Computed values

[r2SCAN+rVV10] H-adsorbed Al(111) (θ = 10.9 H/nm², initially adsorbate-free surface), 0.83 nm² slab cell (remark: a rebuilt layer, which a real surface needn't reach; from a provisional projection): initial mean ICOHP of intact Al–Al backbonds, surface Al later bonded to 1 added H = -1.95 eV, average back-bond ICOHP to Al after surface modification (unbroken bonds, surface Al with 1 added H) = -1.88 eV